crystal, symmetry, method, result
SnTe2Se, Cmcm, r²SCAN+rVV10, occupied Te 5p band centre relative to E_F -3.08 eV; number of electrons in occupied 4p states per Se atom 4.5; occupied Se 4p band centre relative to E_F -3.01 eV
Pd9CuAl2, P4/mmm, r2SCAN, formation enthalpy -0.42 eV/atom